Simulation summary

With LDA, we obtain for a neutral vacancy on the Sr sublattice (site 1 of 2) in Sr₃TaTi₂O₉ (strontium tantalum titanium oxide) (space group #164) (pure-element reservoirs, 30-atom supercell) (remark: doubtful: it includes the strain energy of another functional's geometry) a defect formation energy of 4.61 eV. Calculations on a neutral vacancy on the Sc sublattice (16-fold site) in Sc₃Ni₇P₄ (scandium nickel phosphide) (space group #12) (pure-element reservoirs, 28-atom supercell) with PBEsol yield a defect formation energy of 4.12 eV.